Calculated properties

| formula | symmetry | system | theory | remark | result |
|---|---|---|---|---|---|
| HfZrTiN3 | P3m1, trigonal | - | LDA | - | density of states within about 0.4 eV of the Fermi level 0.336 states/eV per atom |
| BaSrTiPbO6 | Pmm2 | - | PBE | - | highest zone-centre vibration of the computed cell 703.6 cm⁻¹ |
| layered hexagonal AlN (10-10) | P63/mmc, hexagonal | 5.7 Å film | revPBE+D3 | doubtful: it includes the strain energy of another functional's geometry | surface energy 2.45 J/m2 |
| Co2CrSi Heusler alloy | - | neutral cobalt-site vacancy (V(Co)), 32-atom cell, from the pure elements | rSCAN | doubtful: it includes the strain energy of another functional's geometry | formation energy 1.11 eV |